DFT results

amorphous In-Ga-Zn oxide (In:Ga:Zn = 5:1:6), O atom (bonded to 1 In and 3 Zn; 3.79 Å from the defect) at interstitial H (charge -1; as a hydroxyl; nearest metals Zn at 2.4 Å, Zn at 2.5 Å, In at 2.6 Å, In at 2.6 Å and In at 3.1 Å) by r2SCAN (remark: such values missed their lab check; a learned potential made the glass; it may ionize in a larger cell; metals trap two of the electrons, and in HSE06 such forms are almost never as stable as charge +1; includes a lasting rearrangement of the glass) -> C_Q (e²qQ/h) of ¹⁷O -1.79 MHz, asymmetry parameter of the nuclear quadrupole interaction 0.89
4H-SiC, Nᵢ-F_C associate, 4H polytype, charge +1, spin 1/2, on the hexagonal site of C, about Cs symmetry, nucleus: Si with 1 N at 1.78 Å and 3 C at 1.86 to 1.87 Å, 1.78 Å from the atom with the most spin by DD-PBE0 on HSE06 geometries (remark: a lower, rearranged state exists) -> Voronoi spin population of the atom 0.003 electrons
fluorinated β-Ga₂O₃(010) with 11.6×10¹⁴ F/cm², reaction Ga(OiPr)* + F* + iPrOH(g) → Ga(OiPr)2* + HF(g) at a top Ga atom (originally bonded to 3 F and 2 O), 1.37 nm² surface cell by RPBE//r²SCAN+rVV10 (remark: not checked against measurements; a state may be metastable; the surface is metastable, as it has a lower form) -> ligand-uptake reaction energy 0.67 eV
reaction Al(acac)(CH3)2* → Al(acac)(CH3)* + CH3* on Al/Co-terminated CoAl(110), acac: acetylacetonate by r²SCAN+rVV10//rev-vdW-DF2 (remark: this method puts whole depositions too far uphill; the program warned about an electronic state; the slab's lower magnetic state isn't used) -> ΔE of reaction with adsorbates at infinite separation -0.41 eV
wurtzite GaN, Nᵢ-B_Ga associate, charge +1, spin 1, about Cs symmetry, nucleus: Ga with 4 N at 1.89 to 2.12 Å, 2.12 Å from the atom with the most spin by r²SCAN on HSE06 geometries -> nuclear quadrupole coupling constant (NQCC) of gallium-69 66.2 MHz, Voronoi spin population of the atom 0.017 electrons
Cu (111), bare, reaction MoO2Cl2 → MoO2Cl* + Cl* at a full inhibitor layer of pyridine (bound by pyridine → C5H4N* + ½ H2; 4.7 per nm²), less one molecule per cell,, 1.48 nm² supercell by optB88-vdW//r²SCAN+rVV10 (remark: not checked against measurements; the inhibitors move aside, over an unknown barrier) -> E_TS − E(separated reactants) -0.88 eV, reaction barrier from the adsorbed state 0.41 eV, inhibitor-induced shift in transition-state energy (inhibited minus uninhibited surface, each at its best site) -0.08 eV, E(adsorbed products) − E(separated reactants) -1.57 eV
amorphous In-Ga-Zn oxide (In:Ga:Zn = 1:1:4), O atom (bonded to 3 In and 1 Zn at 2.08 to 2.27 Å), defect-free, quenched sample 3 by r²SCAN with semicore states (remark: such values missed their lab check; a learned potential made the glass; the sign means little, as η is near 1) -> C_Q (e²qQ/h) of ¹⁷O 2.18 MHz
Ce-doped polar orthorhombic Hf₀.₅Zr₀.₅O₂ (Pca2₁) with Ce on 6.25% of cation sites, (001) epitaxial film, -2% biaxial strain, alloy modeled by one Hf₁₅Zr₁₅Ce₂O₆₄ SQS, polarization reversal of 32 formula units along the lowest path found without constraints by r2SCAN (remark: not checked against measurements) -> transition-state energy for polarization switching, relative to the initial polar state 33.5 meV per formula unit
single gas-phase pair of neutral F and Cd atoms, lowest-energy state found, zero impact parameter, as a function of c.m. collision energy by scalar-relativistic PBE0 (remark: not checked against measurements) -> internuclear separation at closest approach for E = 1 eV 1.554 angstrom, internuclear separation at closest approach for E = 3 eV 1.486 angstrom, internuclear separation at closest approach for E = 10 eV 1.346 angstrom, internuclear separation at closest approach for E = 30 eV 1.161 angstrom, internuclear separation at closest approach for E = 100 eV 0.912 angstrom, internuclear separation at closest approach for E = 300 eV 0.686 angstrom
the gas-phase dissociation MoSCl4⁻ → MoSCl3⁻ + Cl by ωB97M-V//ωB97X-D3(BJ) (remark: not checked against measurements; unsure, as CCSD(T) disagrees) -> dissociation energy D_0 3.00 eV
a free-standing (101) film of 6 cation layers cut from tetragonal (P42/nmc) HfO2, indexed on a 3.6 × 3.6 × 5.2 Å cell, bare, doped with 2 Sm for Hf and 1 O vacancy per 45 Å² cell, dopants in the second cation layer by PBEsol on r²SCAN+rVV10 geometries (remark: the same calculation in r2SCAN+rVV10 missed its lab check; the doped film is only metastable; the doped film is only metastable with the dopants in the middle) -> segregation energy from the film's middle (negative if favorable) -0.479 eV per Sm
thermal ALD of NiAl on Al/Ni-terminated NiAl(110) from Ni(tmeda)Cl2, then AlH(CH3)2, doses: 10 Pa for 2 s then 100 Pa for 10 s, with 5 s purges, tmeda: tetramethylethylenediamine by a mean-field microkinetic model on r²SCAN+rVV10//rev-vdW-DF2 (worse than guessing on published processes) (remark: this model missed its lab check; the model has no sink for the precursor's carbon, so any that stays limits growth; the precursor may be bound too weakly, as this method favours another spin; saturation is unsure, as dense layers rebuild the surface; the cycles deposit an excess of the co-reactant's metal, with solid C favoured; the co-reactant alone keeps depositing its own metal) -> net areal density of Al atoms added per cycle at 400 °C 36 atoms/nm², net areal density of Ni atoms added per cycle at 400 °C 0.00 atoms/nm²
gas-phase dissociative ionization e⁻ + MoCl5(NHtBu) → MoCl5⁺ + NHtBu + 2 e⁻ by ωB97M-V//ωB97X-D3(BJ) (remark: not checked against measurements; the neutral has a lower form) -> 0 K thermochemical threshold energy 10.65 eV
rhombohedral ZnInGaO₄ (space group R3m), Ti_Zn center, ordered cell, defect charge +2, defect density 1e20 cm⁻³, scattering by free carriers not included by r²SCAN + T-matrix and Boltzmann transport (remark: this method missed its lab check on dopants that give free carriers; the defect's scattering is probably a little low; the real, disordered material conducts heat much less well) -> phonon thermal conductivity normal to the c-axis at 300 K 23.5 W/m-K, c-axis lattice thermal conductivity κ_L at 300 K 17.6 W/m-K
amorphous oxide with a metal composition of In:Ga:Zn = 1:2:1, O atom (bonded to 2 Ga and 1 Zn; 2.89 Å from the defect) at an O vacancy holding two H (charge +2; as one H on metal and a hydroxyl; the missing O was bonded to 1 Ga and 3 Zn; nearest metals Zn at 1.8 Å, Zn at 1.9 Å, Zn at 2.1 Å, Ga at 2.4 Å and In at 3.4 Å) by r2SCAN (remark: not checked against measurements; a learned potential made the glass; without the cell's charged background, about 0.2 eV higher per unit of positive charge; with the core hole its sign may differ) -> initial-state O 1s core-level binding energy shift relative to the O average in the defect-free film 0.10 eV, ΔE_B(O 1s, initial state) with respect to the same site in the defect-free cell 0.10 eV
CF₂ adsorbed on Si₀.₅Ge₀.₅(100) with OH on the Si and H on the Ge of each dimer, on alternate sides of the row, 0.82 intact molecules per nm² by r²SCAN+rVV10 (remark: one random arrangement of the alloy; at best metastable, as a reacted form is lower in r2SCAN+rVV10) -> total Bader charge summed over the adsorbate atoms, net of nuclear charge -0.33 e, VL shift upon adsorption 0.58 eV
the gas-phase dissociative electron attachment e⁻ + Ga(SiMe3)Cl2 → Ga(SiMe3)Cl + Cl⁻ by ωB97M-V//ωB97X-D3(BJ) (remark: not checked against measurements) -> 0 K thermochemical threshold energy 0.74 eV
In-doped wurtzite GaN with In on 41.7% of cation sites, σ = 0, Ga₂₈In₂₀N₄₈ SQS (one configuration), homogeneous P reversal, wurtzite → h-BN-like → inverted wurtzite by HSE06 on r²SCAN+rVV10 geometries -> computed band gap (at the transition state) 1.8 eV
CsCl-type RuAl Σ3 (111)[1-10] symmetric tilt boundary with interstitial O, 1.62 at/nm² of solute by PBEsol (remark: not checked against measurements) -> E_seg at the most stable site vs. the same site type in bulk RuAl (negative if bound) -0.88 eV
polar orthorhombic (Pca21) ZrO₂ with Sc on 6.25% of the cation sites and compensating vacancies on 1.56% of the O sites, (001)-oriented film, ε = 0% (biaxial), one Zr₃₀Sc₂O₆₃ special quasirandom structure, monodomain, x1 along the long cell axis, x3 along P referenced to fluorite by r²SCAN+rVV10 (remark: not checked against measurements) -> e33 piezoelectric coefficient -1.43 C/m², e31 piezoelectric coefficient -1.36 C/m², e32 piezoelectric coefficient -1.72 C/m², e15 piezoelectric coefficient -0.20 C/m², e24 piezoelectric coefficient 0.71 C/m²
bare (0001)-oriented cobalt surface, ordered monolayer of the phosphonic acid C6H7O3P (R-PO(OH)2 → RPO3* + H2, R = phenyl), 3.81 molecules/nm², 2 per cell by BEEF-vdW on rev-vdW-DF2 geometries (remark: this kind of calculation missed its lab check; such changes were mostly too negative) -> change in work function after coating (Δφ) -1.11 eV
Ni(dmap)2 adsorbed on Ni/Si-terminated NiSi(111), dmap: 1-dimethylamino-2-propoxide by detailed balance with unit sticking on r²SCAN+rVV10//rev-vdW-DF2 (remark: the same calculation in rev-vdW-DF2 missed its lab check on binding energies; some starts fell apart, so it may be short-lived) -> log10 of the desorption rate constant in s⁻¹ at 200 °C -13.0, log10 of the desorption rate constant in s⁻¹ at 300 °C -7.5, log10 of the desorption rate constant in s⁻¹ at 400 °C -3.7
amorphous In-Ga-Zn oxide (In:Ga:Zn = 10:1:1), O atom (neighbours In at 2.11 Å (which has 3 O), In at 2.19 Å (6 O), In at 2.21 Å (6 O), In at 2.33 Å (6 O); 3.4 Å from the defect) at an O vacancy (charge +1; the missing O was bonded to 3 In and 1 Zn; nearest metals In at 2.2 Å, In at 2.2 Å, Zn at 2.7 Å, In at 2.8 Å and Zn at 3.7 Å) by LAK on r²SCAN geometries (remark: not checked against measurements; a learned potential made the glass; this form is never the stable one in HSE06) -> oxygen-17 isotropic hyperfine coupling (HFC) -37.6 MHz, ¹⁷O HFC tensor principal value of least magnitude -27.6 MHz, intermediate-magnitude principal value of the ¹⁷O hyperfine tensor -27.9 MHz, largest-magnitude ¹⁷O A-tensor principal component -57.4 MHz
atomic N adsorbed on bare monoclinic ZrO2(-111), coverage 0.75 per nm² by rev-vdW-DF2//r²SCAN+rVV10 (remark: not checked against measurements; a bond of the surface opens) -> adsorption energy, defined as E(adsorbate/surface) − E(surface) − E(free adsorbate) -2.45 eV, E_ads (vs. ½ N₂) 2.71 eV
gaseous VMe2, name: dimethylvanadium by ωB97M-V without VV10//ωB97X-D3(BJ) -> magnitude of the dipole moment 2.18 D
NCO⁻ formation via the gas-phase ion-pair process In(NCO) + e → NCO⁻ + In⁺ + e by B2GP-PLYP-D3(BJ)//ωB97X-D3(BJ) (remark: not checked against measurements) -> 0 K thermochemical threshold energy 6.46 eV
bare Cu(111) as against amorphous SiO₂ with 4.1 × 10¹⁴ OH/cm², initial uptake of bis(cyclopentadienyl)dihydridomolybdenum with no inhibitor, at 10 Pa precursor by transition-state theory on rev-vdW-DF2//r²SCAN+rVV10 (no better than guessing on published processes) (remark: this method missed its lab check on sticking probabilities; first steps on ideal surfaces, not a film's selectivity; one patch of a glass that a learned potential made; the slab has a lower form; this approach missed its lab check on selectivity; uptake on Cu(111) may be too high; uptake on SiO2 may be too high) -> lg of the substrate-to-substrate uptake rate ratio, Cu(111) divided by SiO₂, T = 350 °C 6.2
wurtzite AlN with Cr on 50% of the cation sites, stress-free, one quasi-random Al24Cr24N48 cell, uniform polarization reversal through the layered hexagonal structure by r²SCAN+rVV10 (remark: not checked against measurements; an electronic state is unsure; a structure has almost no gap, so the k-mesh may be too coarse; the path passes a structure below both polar states) -> transition-state energy for polarization switching, relative to the initial polar state 5.1 meV per formula unit
(CH₃)₃CNH₂/Rh(111) by rev-vdW-DF2 -> d(N_ads–Rh_surf), shortest 2.16 angstrom, maximum C–C bond distance in the adsorbate 1.54 angstrom, intra-adsorbate C–N bond length 1.51 angstrom
scission of chemisorbed RuH(PF₃)₂ into adsorbed Ru(PF₃)₂ and adsorbed H on CsCl-type RuSi(110) with Ru/Si termination by harmonic transition-state theory on optB88-vdW//rev-vdW-DF2 (remark: the same calculation in rev-vdW-DF2 missed its lab check on barriers) -> log10(k_f/s⁻¹) at 200 °C 7.2, log10(k_f/s⁻¹) at 300 °C 8.3, log10(k_f/s⁻¹) at 400 °C 9.0, log10 of the backward rate constant in site⁻¹ s⁻¹ at 300 °C and unit coverages 9.9
I atom loss from gaseous SiI₂ to form SiI by CCSD(T)//ωB97X-D3(BJ) (remark: not checked against measurements) -> D_0 2.75 eV
monoclinic HfO₂ (space group P2₁/c), V_O-V_O associate, charge +1, spin 1/2, on the O site with 4 Hf at a mean 2.20 Å and the O site with 3 Hf at a mean 2.08 Å, about C1 symmetry, nucleus: Hf with 7 O at 2.04 to 2.25 Å, 3.39 Å from the atom with the most spin by PBEsol on HSE06 geometries -> Voronoi spin population of the atom 0.006 electrons